{"compound": "Ca3Mn3N5", "space_group": "P-1", "method": "r²SCAN", "electron mass 12° off the a-axis [m0]": 2.7, "electron effective mass at 12° from [1−11] [m0]": 3.2, "electron effective mass at 13° from [111] [m0]": 5.7}
{"compound": "CaTeO3 (calcium tellurite)", "space_group": "P21", "method": "r²SCAN", "electron effective mass along the a axis [m0]": 1.2, "conduction-band effective mass along b [m0]": 1.9}
{"compound": "CaO4Rb2Sn", "space_group": "I-4", "method": "r²SCAN", "me* (∥ ab) [m0]": 0.46, "electron effective mass along c [m0]": 0.45}
{"compound": "Tl2UO2S2", "space_group": "C2/m", "method": "r²SCAN+rVV10", "conduction-band effective mass along b [m0]": 2.8, "electron effective mass along c [m0]": 11}
{"compound": "CrO6SbZr", "space_group": "P42nm", "method": "r²SCAN+U", "me* (∥ ab) [m0]": 1.8, "electron effective mass along c [m0]": 4.5}
{"compound": "Mg3N6Ti2V", "space_group": "P-1", "method": "r²SCAN", "electron effective mass at 17° from [1−1−1] [m0]": 1.2, "electron effective mass at 18° from [101] [m0]": 3.3, "electron effective mass me* (24° off the b-axis) [m0]": 6.0}
{"compound": "BK3Se3", "space_group": "C2/c", "method": "r²SCAN+rVV10", "electron effective mass me* at 9° from the (001) normal [m0]": 1.5, "conduction-band effective mass along b [m0]": 1.8, "electron mass 9° off the a-axis [m0]": 2.6}
{"compound": "KO2PaSe", "space_group": "P4mm", "method": "r²SCAN", "me* (∥ ab) [m0]": 12, "electron effective mass along c [m0]": 28}
{"compound": "Ba3Fe10O20Sn", "space_group": "C2/m", "method": "r²SCAN+U", "effective electron mass at 2° to the c direction [m0]": 15}
{"compound": "C28H34N8O4Se2", "space_group": "P-1", "method": "r²SCAN+rVV10", "electron effective mass at 16° from [11−1] [m0]": 7.0, "electron effective mass at 22° from [011] [m0]": 11, "electron mass 17° off the a-axis [m0]": 49}
{"compound": "Br2Cl2K2Mn", "space_group": "Immm", "method": "r²SCAN+U+rVV10", "electron effective mass along the a axis [m0]": 0.48, "conduction-band effective mass along b [m0]": 1.6, "electron effective mass along c [m0]": 2.0}
{"compound": "As2ClNd5O10", "space_group": "C2/m", "method": "r²SCAN", "electron effective mass along c [m0]": 0.73, "electron effective mass m* parallel to the reciprocal axis a* [m0]": 0.85, "conduction-band effective mass along b [m0]": 0.93}
{"compound": "Ba2CoH6O6", "space_group": "P21/c", "method": "r²SCAN+U", "conduction-band effective mass along b [m0]": 23}
{"compound": "CuOScTe", "space_group": "P4/nmm", "method": "r²SCAN", "me* (∥ ab) [m0]": 2.3, "electron effective mass along c [m0]": 0.85}
{"compound": "AgInNpS4", "space_group": "Imma", "method": "r²SCAN", "conduction-band effective mass along b [m0]": 4.9}
{"compound": "C16H14Cu2I2N4S2", "space_group": "P21/c", "method": "r²SCAN+rVV10", "electron effective mass along the a axis [m0]": 1.6, "conduction-band effective mass along b [m0]": 11, "effective electron mass along c* [m0]": 13}